{"compound": "monoclinic KCrC₄H₄O₁₀", "space_group": "#12", "system": "neutral oxygen vacancy (site 3 of 3), 40-atom supercell", "method": "HSE06 hybrid DFT", "theoretical widest gap near the Fermi level [eV]": 2.820, "theoretical gap between filled and empty levels [eV]": 2.820, "net spin moment of the cell [μB]": 6, "largest spin moment on one atom [μB]": 2.896}
{"compound": "monoclinic Pt₂VSSe₅", "space_group": "#8", "system": "two-dimensional structure, 1 monolayer", "method": "MVS", "largest spin moment on one atom [μB]": 1.288}
{"compound": "rhombohedral potassium azide", "space_group": "#166", "system": "(101̄0) facet, 10.7-Å-thick slab", "method": "r2SCAN meta-GGA", "surface energy [J/m²]": 0.34}
{"compound": "BiAuPd₂", "system": "thin film exposing the (110) face, t ≈ 9 Å, outermost Au atoms replaced with Cu", "method": "DFT (PBEsol)", "remark": "doubtful", "density of states within about 0.2 eV of the Fermi level [states/eV per atom]": 0.491}
{"compound": "Mn2CoGa", "space_group": "F-43m", "method": "PBEsol+DMFT", "largest lasting moment of a d shell in the paramagnet [μB]": 3.246, "largest instantaneous moment of a d shell [μB]": 3.478}
{"compound": "hexagonal Ni₂BaSi", "space_group": "#194", "system": "(112̄0) facet, 10.0-Å-thick slab", "method": "HSE06 hybrid DFT", "work function [eV]": 2.69}
{"compound": "orthorhombic PdRa₂O₃", "space_group": "#71", "system": "(001) facet, 20.2-Å-thick slab", "method": "r²SCAN+SOC", "remark": "doubtful: it includes the strain energy of another functional's geometry", "surface energy [J/m²]": 0.42}
{"compound": "trigonal ZrHfCN", "space_group": "#156", "system": "phosphorus substituting for carbon (site 1 of 3), x_P = 16.7%", "method": "rev-vdW-DF2", "density of states within about 0.4 eV of the Fermi level [states/eV per atom]": 0.258}
{"compound": "orthorhombic copper(I) dicyanamide", "space_group": "#63", "method": "HSE06+D3(BJ)", "theoretical widest gap near the Fermi level [eV]": 3.755, "theoretical gap between filled and empty levels [eV]": 3.755}
{"compound": "cubic AlFe₂Si", "space_group": "#221", "system": "neutral silicon vacancy (site 1 of 2), supercell size: 32 atoms, reference: pure elements", "method": "r2SCAN meta-GGA", "formation energy [eV]": 1.63}
{"compound": "monoclinic AlGa₄In", "space_group": "#12", "system": "(100) facet, 10.2-Å-thick slab", "method": "HSE06 hybrid DFT", "remark": "doubtful", "density of states within about 0.2 eV of the Fermi level [states/eV per atom]": 0.328}
{"compound": "LaAuCuGa2", "space_group": "P4/nmm", "system": "(110) surface, 4.3 Å film", "method": "r2SCAN meta-GGA", "surface energy [J/m²]": 1.15}